{"formula": "TiIrSi", "sg": "Pnma, No. 62", "xc": "r2SCAN, from the Fermi surface", "mean plasma frequency [eV]": 2.47}
{"formula": "Ba2Mn2SbAsF2", "sg": "P4mm, No. 99", "xc": "DFT (r2SCAN)", "net moment [μB/atom]": 0.00}
{"formula": "YbB2C2", "sg": "Pbcn", "xc": "DFT (r2SCAN)", "volume [Å³/atom]": 10.9}
{"formula": "PdAu3", "sg": "I4/mmm, No. 139", "xc": "DFT (r2SCAN)", "volume [Å³/atom]": 16.8}